Calculated properties

Al2BiP [I-42d] | r2SCAN+rVV10 | calculated band gap: 1.15 eV
tetragonal potassium lithium sulfide (KLiS) [No. 129] | HSE06 hybrid DFT | calculated band gap: 4.16 eV
orthorhombic ordered CuTe₀.₅S₀.₅ [No. 29] | HSE06 hybrid DFT | calculated band gap: 0.55 eV
monoclinic GeN₄SiZn₂ [No. 4] | HSE06 hybrid DFT | calculated band gap: 4.13 eV
rhombohedral rubidium barium oxide (Rb₂Ba₂O₃) [No. 166] | r2SCAN meta-GGA | calculated band gap: 1.01 eV
rhombohedral strontium lead oxide (Sr₄PbO₆) [No. 167] | r2SCANh | calculated band gap: 3.42 eV
tetragonal zinc tin sulfide (Zn₂SnS₄) [No. 82] | HSE06 hybrid DFT | calculated band gap: 2.58 eV
tetragonal ordered ZnTe₀.₈₇₅S₀.₁₂₅ [No. 111] | HSE06 hybrid DFT | calculated band gap: 2.23 eV
tetragonal FGaO [No. 92] | r2SCAN meta-GGA | calculated band gap: 3.79 eV
orthorhombic magnesium indium gallium oxide (MgInGaO₄) [No. 74] | r2SCAN meta-GGA | calculated band gap: 2.68 eV
orthorhombic potassium sodium aluminum oxide (K₂NaAlO₃) [No. 67] | HSE06 hybrid DFT | calculated band gap: 4.76 eV
hexagonal vanadium germanide (VGe₂) [No. 180] | r2SCAN meta-GGA | calculated band gap: 0.00 eV
rhombohedral sodium strontium bromide (NaSrBr₃) [No. 148] | r2SCAN+rVV10 | calculated band gap: 5.09 eV
inverse spinel Mg2SnO4 [Imma] | HSE06 hybrid DFT | calculated band gap: 4.48 eV
MgHfF6 [Fm-3m] | HSE06 hybrid DFT | calculated band gap: 9.73 eV
Li2BaSiTe4 [I-42m] | HSE06 hybrid DFT | calculated band gap: 1.43 eV